Calculated properties

[r2SCAN] Sn-substituted Pbca HfO2 (antipolar orthorhombic), Sn/(all cations) = 6.25%, lattice-matched to the polar phase's (001) plane under +2% biaxial strain, own minimum-energy orientation, cation disorder from a single Hf30Sn2O64 SQS (remark: not checked against measurements): energy above the polar Pca2_1 film = -10.7 meV per formula unit
[PBEsol] ZrO2:Ce (12.5 cat%) in the monoclinic P21/c phase, lattice-matched to the polar phase's (001) plane under -2% biaxial strain, own minimum-energy orientation, cation disorder from a single Zr28Ce4O64 SQS (remark: not checked against measurements; the monoclinic phase is strongly distorted): energy above the polar Pca2_1 film = -16.3 meV per formula unit
[HSE06 on r2SCAN+rVV10 geometries] Al/Ta co-doped orthorhombic Pbcn HfO2 with 6.25% Al and 6.25% Ta on the cation sites, lattice-matched to the polar phase's (001) plane under -2% biaxial strain, own minimum-energy orientation, cation disorder from a single Hf28Al2Ta2O64 SQS (remark: not checked against measurements): energy above the polar Pca2_1 film = -80.1 meV per formula unit
[PBEsol] polar orthorhombic (Pca21) Hf0.5Zr0.5O2 with Ba on 6.25% of the cation sites and compensating vacancies on 3.12% of the O sites, clamped to the polar phase's (111) plane at -2% biaxial strain, in its own lowest orientation, one quasi-random Hf15Zr15Ba2O62 cell (remark: not checked against measurements): energy above the polar Pca2_1 film = 0.0 meV per formula unit
[r2SCAN] ZrO2:Sn (6.25 cat%) in the monoclinic P21/c phase, lattice-matched to the polar phase's (111) plane under -2% biaxial strain, own minimum-energy orientation, cation disorder from a single Zr30Sn2O64 SQS (remark: not checked against measurements; the monoclinic phase is strongly distorted): energy above the polar Pca2_1 film = -18.9 meV per formula unit
[PBEsol] polar Pca2₁ phase of Hf0.5Zr0.5O2 with 12.5 cat.% Y and compensating vacancies on 3.12% of O sites, lattice-matched to the polar phase's (001) plane under 0% biaxial strain, own minimum-energy orientation, cation disorder from a single Hf14Zr14Y4O62 SQS (remark: not checked against measurements): energy above the polar Pca2_1 film = 0.0 meV per formula unit
[r2SCAN+rVV10] tetragonal (P42/nmc) ZrO2, clamped to the polar phase's (011) plane at -3% biaxial strain, in its own lowest orientation (remark: this method missed its lab check): energy above the polar Pca2_1 film = -18.8 meV per formula unit
[LDA] ZrO2:Ti (12.5 cat%) in the monoclinic P21/c phase, lattice-matched to the polar phase's (001) plane under +2% biaxial strain, own minimum-energy orientation, cation disorder from a single Zr28Ti4O64 SQS (remark: not checked against measurements): energy above the polar Pca2_1 film = -70.3 meV per formula unit